Calculated properties

crystal; symmetry; system; theory; result
Rh2Pd3; I4/mmm, no. 139; on the lattice of Rh2Ni3; LDA; electronic density of states near the Fermi level (within about 0.2 eV) 1.399 states/eV per atom
TiRuIr6; P4/mmm, no. 123; -; HSE06; electronic density of states near the Fermi level (within about 0.2 eV) 0.606 states/eV per atom
Ta2WMo2; I4mm, no. 107; -; WC; electronic density of states near the Fermi level (within about 0.2 eV) 0.514 states/eV per atom
D022 niobium trialuminide; I4/mmm, no. 139; -; MS-B86bl; "electronic density of states near the Fermi level (within about 0.2 eV) 0.154 states/eV per atom; mean magnitude of the group velocity on the Fermi surface 2.874 10⁵ m/s"
Ta3NbW2C3; P3m1, no. 156; -; HSE06; electronic density of states near the Fermi level (within about 0.2 eV) 0.275 states/eV per atom
IrSnSe4; C2/m; +0.8% biaxial strain in the (100) plane; vdW-DF-cx; "electronic density of states near the Fermi level (within about 0.2 eV) 0.630 states/eV per atom; strain-induced change in total energy 1.250 meV atom⁻¹; mean in-plane normal stress in the tension-positive convention 1.085 GPa"
Ni4GeSi; P4/mmm; -; rev-vdW-DF2; electronic density of states near the Fermi level (within about 0.2 eV) 0.373 states/eV per atom
NbWS3Se; P3m1; -; SCAN+rVV10; electronic density of states near the Fermi level (within about 0.2 eV) 0.468 states/eV per atom